NbW3CN3 (Amm2)
functional: DFT (LDA)
remark: doubtful: it includes the strain energy of another functional's geometry
ΔEf: -0.74 eV per atom

Ba3W2N6 (I4/mmm)
functional: OFR2
calculated VBM–CBM gap: 0.00 eV

trigonal Ba₃Al₂MoO₉ (P3̄m1)
functional: B3LYP+SOC
mean atomic volume: 12.7 Å³ per atom

tetragonal BeAg₂SiTe₄ (I4̄2m)
functional: hybrid DFT (HSE06)
calculated minimum direct band gap: 0.953 eV